{"formula": "rhombohedral Ti₉Cd₂Tl₂Al₂C₅", "sg": "R3m", "xc": "DFT-r2SCAN", "volume per atom [Å3/atom]": 15}
{"formula": "TaV3Ru6", "sg": "P21/m", "xc": "DFT-r2SCAN", "volume per atom [Å3/atom]": 14}
{"formula": "triclinic Mg₈InTe₆Se₃", "sg": "P1", "xc": "HSEsol", "volume per atom [Å3/atom]": 31}
{"formula": "rhombohedral Zr₆O₂N₅", "sg": "R3̄m", "xc": "DFT-r2SCAN", "volume per atom [Å3/atom]": 12}
{"formula": "LaFe3Si2", "sg": "P6/mmm", "xc": "DFT-r2SCAN", "volume per atom [Å3/atom]": 15}
{"formula": "Mg2MoO4", "sg": "P4122", "xc": "r²SCAN+U", "volume per atom [Å3/atom]": 11}
{"formula": "tetragonal Fe₄AlSi₃", "sg": "P4/mmm", "xc": "DFT-r2SCAN", "volume per atom [Å3/atom]": 10}
{"formula": "orthorhombic SrLaHfTaO₇", "sg": "Imma", "xc": "DFT-r2SCAN", "volume per atom [Å3/atom]": 14}
{"formula": "orthorhombic Au₁₇InAl₁₈S₃₆", "sg": "Amm2", "xc": "B3LYP", "volume per atom [Å3/atom]": 21}
{"formula": "triclinic NaRu₁₁O₄₄(BrO₃)", "sg": "P1", "xc": "optB86b-vdW", "volume per atom [Å3/atom]": 16}
{"formula": "Zr4Ge3Si5", "sg": "Amm2", "xc": "DFT-r2SCAN", "volume per atom [Å3/atom]": 17}
{"formula": "cubic Sc₆Ga₂N", "sg": "Fm3̄m", "xc": "DFT-r2SCAN", "volume per atom [Å3/atom]": 19}
{"formula": "Ga(OH)F2", "sg": "Pnma", "xc": "DFT-r2SCAN", "volume per atom [Å3/atom]": 10}
{"formula": "TlHf4Te5", "sg": "P-6m2", "xc": "r²SCAN+rVV10", "volume per atom [Å3/atom]": 25}
{"formula": "tetragonal Ba₃Cu₃Sc₄O₁₂", "sg": "I4/mcm", "xc": "r²SCAN+U", "volume per atom [Å3/atom]": 14}
{"formula": "tetragonal Co₁₁Ga", "sg": "P4/mmm", "xc": "DFT-r2SCAN", "volume per atom [Å3/atom]": 11}